Simulation summary

| Formula | System | Theory | Remark | Result |
|---|---|---|---|---|
| AlHCl2* → AlHCl* + Cl* step on Al-terminated D0₂₃-ZrAl3(110) | - | harmonic transition-state theory on r2SCAN+rVV10//rev-vdW-DF2 | the same calculation in rev-vdW-DF2 missed its lab check on barriers | log10(k1/s⁻¹), forward step, T = 200 °C 9.3; log10(k1/s⁻¹), forward step, T = 300 °C 9.9; log10(k1/s⁻¹), forward step, T = 400 °C 10.3; log₁₀(k_−1/s⁻¹), reverse step, per site with θ = 1 for each reacting adsorbate, T = 300 °C 11.0; log10 of the reaction probability per gas-surface collision at 300 °C 0.0 |
| tetragonal polymorph of HfO2 (P42/nmc) with 3.12% of its cation sites taken by Sr and 6.25% by Nb | cell and ions relaxed to zero stress, single Hf29Nb2SrO64 SQS cell | LDA | the same calculation in r2SCAN+rVV10 missed its lab check; the tetragonal cell is distorted, and is tetragonal only on average | direction-averaged clamped-strain static permittivity 29.8; smallest principal static relative permittivity, strain-clamped 23.7; intermediate principal low-frequency dielectric constant at constant strain, ionic plus electronic 31.3; largest principal static dielectric constant at fixed strain 34.5 |
| SiH2Cl2 adsorbed on AlN(0001) with 3/4 ML F (three F per four top Al atoms) | coverage 1.00 per nm², reacted: split into SiH2Cl (on Al and F) and Cl (on Al), 1 Si-Cl bond opened | RPBE-D3//r2SCAN+rVV10 | not checked against measurements; the slab has an unscreened polarization field; other products may be lower | E_ads for reactive adsorption from the gas phase (negative if exothermic) -1.64 eV |
| amorphous Si2N2O with 1.7 NH2, 3.4 OH and 3.4 NH per nm² | I atom (bonded to Hf) of intact adsorbed HfI4, coverage 0.85 per nm² | HSE06 ΔSCF on r2SCAN+rVV10 geometries | not checked against measurements; one small patch, and a learned potential made the glass; the surface is metastable, as it has a lower form; a bond of the surface opens | I 3d5/2 core-level shift (CLS) from the line of I bound to Hf in gas-phase HfI4 -3.24 eV |
| first intermediate in the aqueous oxidation of the Si-Si bond of Si(OH)3-SiH2OH (a cluster model of silicon) by H2O2 | 3 further explicit waters, etchant at 1 mol/L, multistep oxidation; at this point: adduct | ωB97M-V/SMD//B3LYP-D4 | - | Wiberg index of the scissile Si–Si bond to the leaving group 0.81; intrinsic atomic orbital (IAO) charge on the Si center 1.50 e; IAO partial charge of the leaving silicon atom 0.72 e |
| TiN(111) with a complete NH monolayer at the would-be N positions | O atom (bonded to H and C; accepting an H bond from N, donating an H bond to O) of intact adsorbed hexafluoroacetylacetone (enol), surface coverage 1.08 nm⁻² | RPBE ΔSCF on r2SCAN+rVV10 geometries | not checked against measurements; an idealized termination; a bond of the surface opens | core-level O 1s binding-energy shift (relative to O bonded to H and C in gaseous Hhfac, after adding the adsorbate-free surface's work function) -4.39 eV |
| Si(100)(2×1) with 0.5 ML OH and 0.5 ML H paired on each dimer, with OH confined to one side of the row | O atom (in COS; bonded to C, and to Si of the surface) of reacted COS (inserted into a surface Si-Si bond), surface coverage 0.85 nm⁻² | PBEsol ΔSCF on r2SCAN+rVV10 geometries | not checked against measurements; the surface is metastable, as it has a lower form; other products may be lower | O 1s core-level shift (CLS) from the line of O bound to C in gas-phase COS -3.67 eV |
| amorphous InGaZnO4 of low density (5.53 g/cm³) | O atom (neighbours Ga at 1.84 Å (which has 3 O), Ga at 1.84 Å (4 O), Zn at 2.04 Å (5 O); 2.45 Å from the defect) at an O vacancy with one H 2.3 Å away (charge 0; as H on metal; the missing O was bonded to 1 Ga and 2 Zn; the metals nearest to the vacant site are Ga at 1.6 Å, Zn at 2.0 Å, Zn at 2.7 Å, Ga at 3.0 Å and Ga at 3.7 Å) | r2SCAN | a learned potential made the glass; the structure isn't a minimum in HSE06; it may ionize in a larger cell; this form is never the stable one in HSE06 | spin-up minus spin-down s-electron count in the atomic PAW sphere 0.004 electrons; atomic p spin population (PAW sphere) 0.043 electrons |